Calculated properties

According to transition-state theory on optB88-vdW//r2SCAN+rVV10, the reaction [C4H10O3Si]H* + MoO2Cl2 → [C4H10O3Si]MoO2Cl* + HCl at a full inhibitor layer of butyltrihydroxysilane (bound by Si(nBu)(OH)3 + OH* → SiC4H11O3* + H2O; 3.6 per nm²) on amorphous Al2O3 with 7.2 OH per nm² (1.11 nm² cell, gas at 10 Pa) (remark: not checked against measurements; an unconfirmed saddle; one patch of a glass that a learned potential made; the slab has a lower form; with estimated vibrations) has an E_a(from adsorbed state, 400 °C) in the Arrhenius rate law of 0.82 eV, a log k (base 10, k in s⁻¹) for the surface reaction from the adsorbed state at 400 °C of 7.1 and a log10 of the reactive uptake coefficient at 400 °C of -5.0.
According to r2SCAN on HSE06 geometries, F on O's site next to a vacancy of O in monoclinic HfO2 (P21/c) (charge -2, spin 1/2, on the O site with 4 Hf at a mean 2.20 Å and the O site with 3 Hf at a mean 2.08 Å, about C1 symmetry, nucleus: O with 4 Hf at 2.08 to 2.26 Å, 2.13 Å from the atom with the most spin) (remark: in a test radical the isotropic part was over 25% off the all-electron value) has a Fermi contact hyperfine coupling a_iso of ¹⁷O of -10.5 MHz and a ¹⁷O anisotropic hfi parameter (A∥ − a)/2 of -5.43 MHz.
According to r2SCAN+rVV10, the reaction O-H* + Ru(dmbd)(CO)3 → O-Ru(CO)3(dmbd·H)* (Ru(dmbd)(CO)3 = tricarbonyl(2,3-dimethylbutadiene)ruthenium) at a full inhibitor layer of acetic acid (bound by AcOH + OH* → C2H3O2* + H2O; 3.4 per nm²), less one molecule per cell, on a-SiO₂ (4.1 OH/nm²) (supercell area of 1.45 nm²) (remark: one patch of a glass that a learned potential made; the slab has a lower form) has a reacting H-C distance at the transition state of 1.24 Å, a reacting Ru-O distance at the transition state of 2.97 Å, a reacting O-H distance at the transition state of 1.51 Å and a reacting Ru-C distance at the transition state of 2.36 Å.
According to r2SCAN+rVV10, rock-salt-structured MgO with Mg-site Be substitution (4 in 16 f.u.) (single SQS, (111) film coherently strained to TiN, space group P1) (remark: not checked against measurements; for one orientation of the dopants) has a strain energy with respect to the stress-free structure of 9.9 meV per formula unit, an in-plane stress (σ_xx + σ_yy)/2 (tensile positive) of 5.3 GPa and an applied biaxial strain (positive for tension) of 1.64 %.
According to LC-ωPBE-D3(BJ)/SMD//B3LYP-D4 with no outer waters, the aqueous conversion of [Mn(NH3)(H2O)6]²⁺ (pentagonal bipyramidal, sextet) to [Mn(NH3)(H2O)4]²⁺ (trigonal bipyramidal, sextet) (balanced with H2O(l)) (remark: not checked against measurements) has a standard free energy change ΔG° at 25 °C of -19.4 kJ mol⁻¹.
According to transition-state theory on rev-vdW-DF2//r2SCAN+rVV10, the reaction [C2H5O]* + Mo(CO)6 → [C2H5O]Mo(CO)5* + CO at a full inhibitor layer of ethanol (bound by EtOH → C2H5O* + ½ H2; 6.7 per nm²), less one molecule per cell, on clean (110) facet of W (supercell area 1.48 nm², p_gas = 10 Pa) (remark: not checked against measurements; from a constrained structure, not a true saddle; the final products' energy is unknown; the reference layer relaxed to a lower form; with estimated vibrations) has a log10 of the site-normalised net rate (s⁻¹) at 150 °C, parallel reactions not considered of -47.9, a log10 of the site-normalised net rate (s⁻¹) at 250 °C, parallel reactions not considered of -39.3 and a log10 of the site-normalised net rate (s⁻¹) at 350 °C, parallel reactions not considered of -33.4.
At the r2SCAN+rVV10 level, one calcium atom on free-standing graphene with a six-atom hole (one ring) whose 6 rim atoms each carry one hydrogen atom (remark: not checked against measurements) shows an activation energy for penetration of the sheet from the site where it lands of 1.43 eV.
At the rev-vdW-DF2 level, gaseous AlC5H15N2, the monomer of Al2(NMe2)4(Me)2 (from the crystal with space group P21/c, 4 formula units per primitive cell, hypothetical packing copied from the Ga analogue, an ordered model of a disordered crystal) shows an electric dipole moment of 0.15 D.
At the DFT-r2SCAN level, Ti diffusion by exchange with a vacancy in tungsten hemicarbide (P-31m) (substituting for W, as a complex with a vacant W site) shows a q_Bader(Ti) at the transition state of 1.43 e, a local magnetic moment on Ti in the transition state of 0.0 Bohr magnetons, a defect relaxation volume in the saddle-point configuration of -3.8 Å3, a shortest Ti-C interatomic distance at the saddle point of 2.07 Å and a shortest Ti-W interatomic distance at the saddle point of 2.59 Å.
According to DFT-r2SCAN, a Ga atom (bonded to 4 O; 3.10 Å from the defect) at an O vacancy holding one H (charge +1; as H on metal; the missing O was bonded to 2 In and 1 Ga; nearest metals Ga at 1.7 Å, In at 2.1 Å, In at 2.8 Å, Ga at 3.1 Å and Ga at 3.2 Å) in amorphous oxide of In and Ga in the atomic ratio 1:1 (remark: not checked against measurements; a learned potential made the glass; without the cell's charged background, about 0.2 eV higher per unit of positive charge; with the core hole its sign may differ) has an initial-state Ga 1s binding energy relative to the average for gallium in the defect-free film of -0.05 eV and a Ga 1s binding energy shift in the initial-state approximation, relative to the same atom without the defect of 0.05 eV.
At the r2SCAN+rVV10 level, the reaction H* + H* → H2(g) (recombinative desorption) at two neighbouring top atoms (Ga-H and Ga-H) on H-covered GaN(0001), with one Al atom in the nearest like top site that isn't bonded to the site (3/4 ML H, 1.05 nm² supercell) shows a R(H-H) in the transition-state geometry, new bond of 0.78 Å, a TS bond length of the shorter of the two Ga–H bonds that are cleaved of 2.39 Å, a TS bond length of the longer of the two Ga–H bonds that are cleaved of 2.43 Å and a lower bound on the imaginary vibrational wavenumber of the transition state of 399 cm-1.
According to RPBE ΔSCF on r2SCAN+rVV10 geometries, a C atom (in C6H15NSi; bonded to 3 H and C; one of 4 alike) of reacted SiH3(NiPr2) (split into C6H15NSi (on Al and Ru) and 2 × H (on Ru)) on bare (110) face of RuAl (surface concentration Γ = 1.00 nm⁻²) (remark: not checked against measurements; other products may be lower; the hole is probably overscreened in this small cell; a charge-transfer final state, so the main line may lie higher) has an E_B(C 1s) + Φ(adsorbate-free surface) − E_B(C 1s, C bonded to 3 H and C in SiH₃(NiPr₂) gas) of -0.52 eV.
According to HSE06 + Boltzmann transport with a constant mean free path, Na₃Cu₄S₄ (Pbam) (r2SCAN-relaxed structure, c < a < b) (remark: the same calculation in r2SCAN missed its lab check; the mean Hall coefficient's sign depends on the scattering that is assumed; so anisotropic that a polycrystal's value can lie far from the mean; numerically unsure, as it hardly conducts in one direction) has an ordinary R_H at 295 K (H ∥ a, low-field limit, negative if electron-like) of 53.3 ×10⁻¹⁰ m³/C, an ordinary Hall coefficient for B ∥ b and ω_cτ ≪ 1 at 295 K (R_H < 0 for electrons) of 34.0 ×10⁻¹⁰ m³/C, an ordinary weak-field Hall coefficient at 295 K with the field along the c axis (negative for electron-like carriers) of 105 ×10⁻¹⁰ m³/C and an orientation-averaged normal Hall coefficient at 295 K (low field, negative for n-type conduction) of 64.0 ×10⁻¹⁰ m³/C.
According to transition-state theory on rev-vdW-DF2//r2SCAN+rVV10, the reaction N-H* + SiHCl3 → N-SiHCl2* + HCl on amorphous Si₃N₄ film surface with NH₂ and NH site densities of 4.3 and 4.3 nm⁻², respectively (supercell area 1.16 nm², p_gas = 10 Pa) (remark: this method missed its lab check on sticking probabilities; its edge-sharing tetrahedra may be unusually reactive; one patch of a glass that a learned potential made; the slab has a lower form) has a log10 of the reactive uptake coefficient at 250 °C of -2.3.
According to ωB97M-V//ωB97X-D3(BJ), the gas-phase dissociation RhCp(NCMe)⁻ → Rh(NCMe)⁻ + Cp (NCMe: acetonitrile) (remark: not checked against measurements; spin-contaminated; a ground state's spin is unsure) has a dissociation energy at 0 K of 2.81 eV.
At the r2SCAN+rVV10 on rev-vdW-DF2 geometries level, an ordered monolayer of the carboxylic acid C5H10O2 (R-COOH → RCOO* + ½ H2, R = butyl) on clean Mo(110) single-crystal surface (3.58 molecules per square nanometre, with 1 in the computational cell) (remark: this kind of calculation missed its lab check; such changes were mostly too negative; a carboxylate has bent over, and binds through its carbon too) shows a work function shift ΔΦ on coating of -1.00 eV.
According to DFT-HSE06, an O vacancy with 2 neighboring O replaced by 2 N, near the a-Al₂O₃/a-InGaZnO₄ interface (within non-crystalline InGaZnO₄, 0.7 Å from interface no. 2) (remark: one site in one model; the defect moves or rebonds away from this site; this method missed its lab check) has an isotropic N-14 hyperfine coupling constant of the atom with the largest spin density, charge state +1 of 34.0 MHz.
According to r2SCAN+rVV10, pseudomorphic Pd/Au(110) (2 ML thick) has a work function Φ of 4.96 eV, a minimum first-layer–substrate Au distance of 2.86 Å, a first-layer Bader charge per atom of 0.03 e, an abs(m_s) per atom in the topmost layer, Hirshfeld partitioning of 0.00 Bohr magnetons and a first moment of the top layer's d-projected DOS relative to E_F of -1.48 eV.
At the LAK on r2SCAN geometries level, an In atom (neighbours O at 2.06, 2.07, 2.14, 2.16 and 2.34 Å; nearest metal In at 3.34 Å; 3.65 Å from the defect) at an O vacancy holding one H (charge 0; as H on metal; the missing O was bonded to 2 Ga and 1 Zn; nearest metals Ga at 1.7 Å, Zn at 1.9 Å, Ga at 1.9 Å, Ga at 2.9 Å and Zn at 3.5 Å) in amorphous indium gallium zinc oxide with an atomic ratio of In:Ga:Zn = 1:3:2 (remark: not checked against measurements; a learned potential made the glass; the isotropic part lacks core polarization; this form is never the stable one in HSE06) shows an a_iso(¹¹⁵In) of 38.7 MHz, an A_min(¹¹⁵In) (hyperfine principal value of smallest magnitude) of 37.3 MHz, a ¹¹⁵In hyperfine coupling tensor principal component (intermediate in magnitude) of 37.7 MHz and a strongest principal hyperfine coupling to the indium-115 nucleus of 40.9 MHz.
According to PBEsol (partly with r2SCAN force constants) + T-matrix and Boltzmann transport, a Hf dopant on a C site in 4H-carborundum (4H polytype, C(h) site, neutral, Hf relaxed off-site into an interstitial-vacancy-like configuration, defect concentration 1×10²⁰ cm⁻³) (remark: the same calculation in r2SCAN missed its lab check; from a small supercell, whose images affect the defect strongly; rough, as it relaxed to another structure than r2SCAN's; that move may be an artifact of one k-point; rough, as its distortion may be an artifact of one k-point) has an average inverse relaxation time for phonon-defect scattering at 2 THz of 310 ns⁻¹, an average inverse relaxation time for phonon-defect scattering at 3 THz of 370 ns⁻¹, an average inverse relaxation time for phonon-defect scattering at 4 THz of 210 ns⁻¹, an average inverse relaxation time for phonon-defect scattering at 6 THz of 180 ns⁻¹, an average inverse relaxation time for phonon-defect scattering at 8 THz of 210 ns⁻¹ and an average inverse relaxation time for phonon-defect scattering at 12 THz of 190 ns⁻¹.
At the LC-ωPBE-D3(BJ)/SMD//B3LYP-D4 level, the aqueous cleavage of the Si-C bond of Si(OH)3-CH2SiH3 (a cluster model of SiC or SiCO) by HF (2 further explicit waters, etchant at 1 mol/L, dissociative path) (remark: this method missed its lab check) shows a Gibbs free energy of the reactant complex relative to the separated reactants at 25 °C of 24.4 kJ mol⁻¹, a Gibbs energy of the first transition state relative to the separated reactants (Si-C breaks and 2 H transfers, 25 °C) of 160.7 kJ/mol, a G_INT − ΣG(isolated reactants) at 25 °C for the bond-broken intermediate with the vacated site unoccupied of 129.5 kJ mol⁻¹, a ΔG(isolated reactants → TS2) at 25 °C (Si-F formation and 2 H transfers in TS2) of 153.6 kJ mol⁻¹ and a Gibbs free energy of the product complex relative to the separated reactants at 25 °C of -74.9 kJ mol⁻¹.
At the DD-RSH-CAM level, an O dopant on a Ge site in zincblende GeSi (F-43m) shows a nearest-neighbour O–Si distance, charge state 0 of 1.68 Å, an off-center displacement of O (charge state 0) of 0.97 Å, a nearest-neighbour O–Si distance, charge state -1 of 1.67 Å and an off-center displacement of O (charge state -1) of 1.25 Å.
At the r2SCAN+rVV10 level, the removal of one surface atom as AlI3(g) on initially unpassivated aluminum (111) surface with iodine adsorbed to an areal density of 4.8 atoms/nm² (cell area 0.83 nm²) (remark: not checked against measurements; an upper bound) shows a ΔE_removal at the most favorable site found, with any ligands drawn from the surface of 2.03 eV.
According to DD-PBE0 on HSE06 geometries, B on Si's site next to interstitial Cr in diamond cubic Si (Fd-3m) (charge +1, spin 2, about Cs symmetry, nucleus: Cr with 1 B at 2.23 Å and 9 Si at 2.47 to 2.82 Å, part of the defect and with the most spin) (remark: not checked against measurements) has a ⁵³Cr quadrupolar coupling constant C_Q of -17.7 MHz.
According to PBE0-D3(BJ)//ωB97X-D3(BJ), the gas-phase reaction HfCl4 + cyclo[OSiH2OSiH2] → Hf(OSiH2OSiH2Cl)Cl3 (second reactant: a molecular model of a siloxane ring of two Si; surface modeled: silica) (remark: not checked against measurements) has a ΔH‡ (298 K, singlet path, vs. separated reactants) of -48.8 kJ mol⁻¹.
At the optB88-vdW//rev-vdW-DF2 level, RhCp(CO) adsorbed on Al/Rh-terminated RhAl(110) (remark: the same calculation in rev-vdW-DF2 missed its lab check) shows a formation energy relative to Rh(s), CH₄(g), H₂O(g) and H₂(g) of 5.87 eV.
According to HSE06 on r2SCAN geometries, an O atom (bonded to 3 In and 1 Zn; 2.95 Å from the defect) at an O vacancy (charge +2; the missing O was bonded to 2 In and 2 Zn; nearest metals Zn at 1.9 Å, In at 2.2 Å, In at 2.3 Å, Zn at 2.5 Å and In at 3.6 Å) in amorphous indium gallium zinc oxide with an atomic ratio of In:Ga:Zn = 3:1:2 (remark: such values missed their lab check; a learned potential made the glass) has a NQCC C_Q for ¹⁷O of 3.45 MHz.
At the B2GP-PLYP-D3(BJ)//ωB97X-D3(BJ) level, gaseous OsCl3 (name: osmium trichloride) (remark: not checked against measurements) shows a vertical IP of 9.26 eV, an adiabatic ionisation energy of 8.64 eV, an electron affinity at the fixed neutral geometry of 2.54 eV and an adiabatic electron affinity (EA_a) of 2.89 eV.
At the r2SCAN+rVV10 level, P21/c HfO₂ co-doped with 12.5% Al on the cation sublattice and 6.25% F on the anion sublattice (fully relaxed Hf₂₈Al₄O₆₀F₄ supercell, one special quasi-random structure) (remark: not checked against measurements) shows a shortest pseudocubic lattice parameter of 5.062 Å, an intermediate edge length of the pseudocubic cell of 5.088 Å and a largest pseudocubic lattice parameter of 5.312 Å.
According to PBEsol on HSE06 geometries, a vacancy of Ga next to interstitial H in wurtzite GaN (P63mc) (charge 0, spin 1, about Cs symmetry, nucleus: Ga with 4 N at 1.89 to 1.98 Å, 4.7 Å from the atom with the most spin) has a ⁶⁹Ga quadrupole coupling constant of -17.0 MHz and an integrated spin magnetization in the atom's Voronoi volume of 0.004 electrons.
At the RPBE on r2SCAN geometries level, W impurity in Nb₄N₃ (I4/mmm) (chemical-potential range limited by precipitation of the pure elements or by vacancies forming spontaneously, without other compounds as competing phases) (remark: the same calculation in r2SCAN missed its lab check) shows an activation energy for Nb-vacancy-mediated diffusion at equilibrium under Nb-rich conditions, referenced to the most stable site of 4.82 eV and an activation energy for Nb-vacancy-mediated diffusion at equilibrium under N-rich conditions, referenced to the most stable site of 3.45 eV.
According to r2SCAN+rVV10, polar orthorhombic (Pca21) ZrO2 with Ca on 3.12% of the cation sites and compensating vacancies on 1.56% of the O sites ((001) film at -3% biaxial strain, one quasi-random Zr31CaO63 cell, uniform polarization reversal with oxygen crossing the cation planes, through Pbcm) has a V_TS per cation of 32.66 Å3 and a calculated energy gap (at the transition state) of 3.60 eV.